First-principles data

crystal; system; functional; d_min(Ti-Rh) [angstrom]; net Bader charge of the Ti solute atom [e]; increase in normal expansion over the pure, solute-free grain boundary [angstrom]
Ti segregated at the fcc Rh Σ5 (210)[001] symmetric tilt GB; substitutional (Rh replaced), solute loading 1.24 atoms per nm²; r2SCAN meta-GGA; 2.56; 1.55; 0.00